DFT results

compound & symmetry & system & functional & remark & result \\
\hline
stannite Cu₂MnSnSe₄(001) & I4̄2m & outermost layer half a layer of Cu, subsurface 2 Se, pattern: 2 of 2 that end so & r2SCAN & - & tensile surface stress τ averaged over in-plane directions 0.0 N/m \\
triclinic AgPdF₆(111) & P1̄ & outermost layer 0.5 F (out of AgPdF₂), subsurface half a layer of F, half a layer of AgPdF₂, half a layer of F, 2 F, AgPdF₁.₅ (out of AgPdF₂) and 2 F & r2SCAN & - & m_loc of the uppermost Ag sites 0.41 μB \\
PtS2 & P-3m1 & - & r²SCAN+rVV10 & - & electron affinity (EA) of a single layer 4.62 eV; monolayer thickness excluding van der Waals radii 2.49 Å; monolayer strain on release from the crystal -0.8 %; interlayer d-spacing of the bulk 5.13 Å; shortest interlayer contact 3.37 Å \\
monoclinic Sr₂Pd₂In(001) & C2/c & outermost layer half a layer of In, subsurface Sr & r2SCAN & - & surface energy averaged over both terminations 0.86 J/m2; mean tensile surface stress averaged over in-plane directions 1.0 N/m \\
trigonal TlPd₂Se₃ & P3̄m1 & neutral vacant Se site (Va_Se), Se-rich & r2SCAN & - & formation energy E_f 1.99 eV \\
ScAlO₃ perovskite & - & Mg atom occupying a Sc lattice site (Mg_Sc) & r²SCAN with HSE06 band edges & further charges may be stable & spectral width of the emission at T = 300 K (e⁻ capture, initial q = 0) 0.77 eV \\
wolframite-type InVO4 & P2/c & Sn on In's site & r²SCAN with HSE06 band edges & further charges may be stable & unpaired electron number in the q = +1 state 0.00; unpaired electron number in the q = 0 state 1 \\
cubic Ti₃NiAl₂O & Fd3̄m & neutral vacant Al site (Va_Al), Al-rich & r2SCAN & - & formation energy E_f 3.33 eV \\